First-principles data

otherwise H-covered Si(110), reaction PH3(g) → PH2* + H* (dissociative adsorption) at two bonded surface atoms (bare Si and bare Si), 1.25 nm² cell by r2SCAN+rVV10 → bond distance of the new P-Si bond in the product state 2.28 Å, bond distance of the new H-Si bond in the product state 1.50 Å
wurtzite Al0.67Sc0.33N with In on 2.08% of the cation sites, stress-free, one quasi-random Al31Sc16InN48 cell by r2SCAN meta-GGA → open-circuit LA velocity along c, v_L^D 8.69 km/s
the gas-phase dissociative electron attachment e⁻ + CBrI2 → CBrI⁻ + I by ωB97M-V//ωB97X-D3(BJ) (remark: not checked against measurements) → thermochemical threshold E_th(0 K) -0.30 eV
initially bare Ag(111), after adsorbing 1.2 I per nm², removal of one surface atom as Ag(g), 0.86 nm² cell by r2SCAN+rVV10 (remark: not checked against measurements; an upper bound) → E_removal (easiest site found, any ligands from the surface) 3.52 eV
the reaction CH3CCH* → CH3CC* + H* on Cu(111) by r2SCAN+rVV10//rev-vdW-DF2 (remark: not checked against measurements) → reaction energy E_rxn, non-interacting separate adsorbates 0.46 eV
gas-phase reaction GaBr3 + H2S → GaBr2(SH) + HBr by PBE0-D3(BJ) → imaginary frequency of the transition state (absolute value) 196 cm^-1, transition-state S-H bond length (bond being broken) 1.904 Å, transition-state Ga-Br bond length (bond being broken) 2.674 Å, Br-H distance of the forming bond at the TS 1.558 Å, Ga-S distance of the forming bond at the TS 2.278 Å
hydrogenated amorphous carbon (a-C:H, 36 at.% H, C96H54 cell), one CH4 molecule, at one cell's bottleneck, in a ring of 28 C atoms, centred 1.35 Å from the nearest atom of the undisturbed glass, closest contact H to H 1.75 Å, at the transition state by r2SCAN+rVV10 (remark: the glass is a bond-switching model) → maximum guest harmonic frequency in the frozen-host approximation 3430 cm^-1, harmonic vibrational frequency of the guest's 2nd highest mode with the glass atoms frozen 3200 cm^-1, 3rd highest harmonic vibrational wavenumber of the guest in the rigid glass 3170 cm^-1, ω_harm of the guest (4th highest mode, fixed host) 3060 cm^-1, ω_harm of the guest (5th highest mode, fixed host) 1560 cm^-1, ω_harm of the guest (6th highest mode, fixed host) 1530 cm^-1
Ru(0001) with a quarter monolayer of atomic oxygen adsorbed at hcp hollows in a (2×2) arrangement, B atom (bonded to 3 H, and to 3 Ru of the surface) of intact adsorbed BH3, coverage 0.99 per nm² by r2SCAN on r2SCAN+rVV10 geometries (remark: at best metastable, as a reacted form is lower) → ground-state partial charge on B from Bader analysis 1.13 e, final-state partial charge on B from Bader analysis, including the charge of the core hole -0.35 e, gain in QTAIM electron population of the adsorbate due to the core hole (exaggerates the charge transfer) 1.11
the intermediate in the aqueous cleavage of the Si-Si bond of SiH2(OH)-SiH2PH2 (a cluster model of phosphorus-doped silicon) by water, 3 further explicit waters, in pure water, direct path with no adduct; at this point: with the bond broken and a new group on the center by ωB97M-V/SMD//B3LYP-D4 → q_IAO(central Si) 1.37 e, net atomic charge of the leaving Si from IAO population analysis -0.17 e
a-GaZnO (Ga:Zn = 1:1), Zn atom (bonded to 4 O; 2.47 Å from the defect) at interstitial H (charge +1; as a hydroxyl; nearest metals Zn at 2.4 Å, Zn at 2.4 Å, Zn at 2.5 Å, Ga at 2.6 Å and Ga at 2.7 Å) by LAK on r2SCAN geometries (remark: such values missed their lab check; a learned potential made the glass; includes a lasting rearrangement of the glass; the sign means little, as η is near 1) → ⁶⁷Zn quadrupolar coupling constant C_Q -17.4 MHz
corundum (Al2O3), phosphorus replacing oxygen (PO), in its lowest form at each charge by r2SCAN meta-GGA (remark: not checked against measurements) → lowest principal value of the defect elastic dipole, q = +1, Fermi energy at the valence-band maximum (expansion positive) 13.5 eV, middle of the three eigenvalues of the elastic dipole P, charge state q = +1, Fermi level pinned at the VBM, P > 0 for expansion 25.2 eV, highest elastic dipole principal value for the defect with charge +1, Fermi level at the top of the valence band (expansion positive) 39.9 eV
amorphous oxide with a metal composition of In:Ga:Zn = 2:1:3, Zn atom (bonded to 5 O; 2.60 Å from the defect) at an O vacancy holding two H (charge 0; as two H on metals; the missing O was bonded to 1 In, 1 Ga and 2 Zn; nearest metals Ga at 1.9 Å, Zn at 2.1 Å, Zn at 2.1 Å, In at 2.4 Å and Zn at 3.3 Å) by LAK on r2SCAN geometries (remark: such values missed their lab check; a learned potential made the glass) → ⁶⁷Zn quadrupolar coupling constant C_Q 32.2 MHz
aqueous cleavage of the Ga-O bond of Ga(OH)2(H2O)-OZn(OH)(H2O)2 (a cluster model of an oxide of In, Ga, Zn or Sn, such as IGZO or ITO) by oxalic acid, 3 further explicit waters, etchant at 1 mol/L, a path on which the metal first binds the new group by ωB97M-V/SMD//B3LYP-D4 (remark: this method missed its lab check; includes the metal's uptake of water; the metal may hold too few waters; forms with a further bridge, which can be much lower, were left out) → ΔE_elec of the reactant complex vs. separated reactants -119.5 kJ/mol, relative electronic energy of IM1 with the bond uncleaved and a new non-water group on the metal center (separated reactants as zero) -128.1 kJ/mol, IM2 electronic energy vs. isolated reactants (non-water ligand added to metal, target bond unbroken) -151.5 kJ/mol, third-step (H transfer) transition-state electronic energy relative to the reactants at infinite separation -121.8 kJ/mol, electronic energy of the third intermediate relative to the separated reactants (with the bond whole and a new group other than water on the metal) -123.8 kJ/mol, E_elec(PC) rel. to isolated reactants -124.2 kJ/mol
β-Si3N4, silicon-on-nitrogen antisite defect (SiN), on the N site with 3 Si neighbours at a mean 1.73 Å, net spin 1 μB at charge 0 and 0 μB at charge -1, in a metastable form at charge -1 by DD-r2SCAN + one-dimensional multiphonon theory with HSE06 coupling (remark: one charge is never the lowest (negative U); depends on where the coupling is taken; such values missed their lab check badly, and real capture can be far faster) → direct non-radiative multiphonon capture cross-section for electrons at room temperature, defect initially in charge state 0 9e-21 cm²
clean Cu(111) versus β-Si3N4(0001) with surface densities of 6.0 nm⁻² OH and 6.0 nm⁻² NH, initial uptake of HfCl4 after the inhibitor acetic acid (100 Pa; a full layer wherever it stays), precursor at 10 Pa by transition-state theory on r2SCAN+rVV10 (no better than guessing on published processes) (remark: this method missed its lab check on sticking probabilities; first steps on ideal surfaces, not a film's selectivity; the slab has a lower form; this approach missed its lab check on selectivity; uptake on Cu(111) is rough; uptake on hydroxylated Si3N4 may be too low) → log₁₀ of the uptake-rate ratio of Cu(111) to hydroxylated Si3N4 at 350 °C 6.2
electron-induced heterolytic cleavage SiHCl2 → SiHCl⁺ + Cl⁻ in the gas phase by PBE0-D3(BJ)//ωB97X-D3(BJ) (remark: not checked against measurements) → thermochemical threshold E_th(0 K) 9.00 eV
α-cristobalite SiO2(101) with 4.9 single silanols per nm², O atom (in CH3Cl2HfO; bonded to C and Hf; accepting an H bond from O) of the adsorbed product of the step O-HfCl3* + MeOH → O-HfCl2(OMe)* + HCl (earlier: HfCl4 binds at O-H and loses Cl as HCl), coverage 0.61 per nm² by PBEsol ΔSCF on r2SCAN+rVV10 geometries (remark: its lab check passed, but had no case like this; the product may have lower forms) → E_B(O 1s) (adsorbate-free surface E_vac = 0, calibrated to one experimental line) 537.54 eV, ΔBE(O 1s) vs. the substrate peak -0.41 eV
aqueous [BF(OH)2], trigonal planar, singlet by B3LYP-D4/C-PCM with no outer waters → highest harmonic vibrational frequency 3809 cm^-1
product complex (PC) for Rh(CH2CHCH2)3 + CH3OH → Rh(CH2CHCH2)2(CH3O) + CH3CHCH2 (protolysis, gas phase), singlet by ωB97X-D3(BJ) → entropy relative to the separated reactants at 298 K and 1 bar -161.9 J/(mol K), Hirshfeld fragment charge (first reactant) 0.32 e
atomic Si adsorbed on Si-terminated tetragonal MoSi2(112) precovered with 7.3 Si per nm², 1.24 nm² cell by optB88-vdW//rev-vdW-DF2 (remark: the same calculation in rev-vdW-DF2 missed its lab check on clean surfaces; the surface itself rearranges; the layer rearranges into a lower form than its reference; the search may have missed a lower arrangement of the layer) → energy of formation from SiH4(g) and H2(g) 0.52 eV, change in E_ads with respect to the pristine surface (positive = less strongly bound) 0.54 eV
LaRu4Sb12 (lanthanum ruthenium antimonide) (Im-3, #204), r2SCAN structure by GGA-PBEsol → mean Fermi velocity v_F 2.65 ×10⁵ m/s
gaseous BH2(NEtMe), name: (ethylmethylamino)borane by ωB97M-V//ωB97X-D3(BJ) → N 2p component of the MO emptied upon vertical ionization 59 %, B 2p component of the MO emptied upon vertical ionization 14 %, H 1s component of the MO emptied upon vertical ionization 13 %, C 2p component of the MO emptied upon vertical ionization 11 %, root-mean-square orbital radius r_rms of the electron removed by vertical ionization 1.5 Å
gas-phase reaction GeI3 → GeI2 + I by PBE0-D3(BJ) → bond dissociation enthalpy, ΔH_298 114.8 kJ/mol, reaction entropy ΔS_r (298 K, 1 bar) 125 J/(mol K)
an isolated pair of neutral Sr and I atoms, lowest electronic state found, relative to the separate atoms by scalar-relativistic MP2 (remark: not checked against measurements) → E_int at R = 0.9 Å 392.6 eV, E_int at R = 1 Å 262.1 eV, E_int at R = 1.1 Å 180.7 eV, E_int at R = 1.2 Å 126.2 eV, E_int at R = 1.3 Å 88.94 eV, E_int at R = 1.4 Å 63.41 eV